Crystal & Space group & Functional & Result \\
\hline
Cs2CuHg2O4 & P2/m & r²SCAN+rVV10 & net magnetic moment 0.00 μB per atom \\
BaNd2NiO5 & Immm & r²SCAN+rVV10 & bulk modulus 137 GPa \\
AuInK2 & Cmcm & r2SCAN & density 4.41 g/cm³; energy above competing phases 71 meV/atom; cohesive energy 2.10 eV/atom; states at Fermi level 0.57 per eV per atom \\
GeThV & P4/nmm & r2SCAN & net magnetic moment 0.00 μB per atom \\
CCrLi & F-43m & PBE & volume 9.2 Å³ per atom \\
Ba4Bi3NaO11 & I4mm & r2SCAN & net magnetic moment 0.00 μB per atom \\
B2CoGdIr2 & P6/mmm & r2SCAN & computed band gap 0.00 eV \\
CuGaSe3Zn & Cc & r2SCAN & volume 22.1 Å³ per atom \\